| Compound | System | Method | Remark | C_Q(¹⁷O) [MHz] | Electric-field-gradient (EFG) asymmetry η |
|---|---|---|---|---|---|
| reduced-density amorphous InGaZnO4 (ρ = 5.24 g cm⁻³) | O atom (bonded to 2 In, 1 Ga and 1 Zn; 2.68 Å from the defect) at an O vacancy holding one H (charge -1; as H on metal; the missing O was bonded to 2 In, 1 Ga and 1 Zn; nearest metals Zn at 1.8 Å, Ga at 1.9 Å, In at 2.0 Å, In at 2.6 Å and In at 3.8 Å) | r2SCAN meta-GGA | such values missed their lab check; a learned potential made the glass; it may ionize in a larger cell; metals trap two of the electrons, and in HSE06 such forms are almost never as stable as charge +1 | 3.00 | 0.38 |